Calculated properties

| Crystal | Symmetry | System | Method | Remark | Density of states within about 0.4 eV of the Fermi level [states/eV per atom] |
|---|---|---|---|---|---|
| V12Ga3Sn | Pmmm | neutral V-on-Ga antisite (site 1 of 2), 32-atom cell | MS-PBEl | - | 1.229 |
| Pd3MgCa2Sb4 | P-4m2 | - | PBEsol | - | 0.358 |
| MoNbZrN3 | P-3m1 | neutral H interstitial defect, 48 atoms per supercell | HSE06 | - | 0.299 |
| AuPtSr2N | P4/mmm | neutral Sr-site vacancy, 30 atoms per supercell | PBEsol | - | 0.407 |
| Sn2HgS3 | I4/mmm | neutral S-on-Sn antisite, 30-atom cell | PBEsol | - | 0.327 |
| TaZrSi | P4/nmm | neutral Ta-site vacancy, 24 atoms per supercell | r2SCAN | - | 0.526 |
| AlPt4La2Ge3 | P-4m2 | neutral La-site vacancy, 30 atoms per supercell | r2SCAN | - | 0.502 |
| A15 Mo3Ge | - | Re replacing Ge, 1 of 8 replaced | HSE06 | - | 0.497 |
| AuPd2RhMg4 | R-3m | neutral Au-site vacancy, 32 atoms per supercell | r2SCAN+SOC | - | 0.355 |
| Al8CuPt2Ru | P422 | Co replacing Pt (next to 8 Al and 2 Cu), 1 of 8 replaced | r2SCAN+rVV10 | doubtful: the cells may differ in a second way, such as a distortion that only some of them made, so their differences needn't come from the stated change | 0.370 |
| Ca5Sr4Ba4 | P-1 | neutral Sr-on-Ca antisite defect (next to 4 Ba and 8 Ca), 26 atoms per supercell | r2SCAN | - | 1.399 |
| PdPt3Ca2Ge4 | P-4m2 | neutral Ge-site vacancy (site 1 of 3), 30 atoms per supercell | PBEsol | doubtful: it relaxed to a cell whose proportions differ from the given one's by over 8% | 0.514 |
| TiTaNb2N4 | P4mm | neutral Ti vacancy, 32-atom cell | PBEsol | - | 0.402 |
| AlMnSc | Imma | - | HSE06 | - | 0.656 |
| Mo2W4Hf2Si15As | Amm2 | - | HSE06 | - | 0.220 |
| Pd3S4 | Fd-3m | Cl replacing S, 1 of 32 replaced | r2SCAN | - | 0.444 |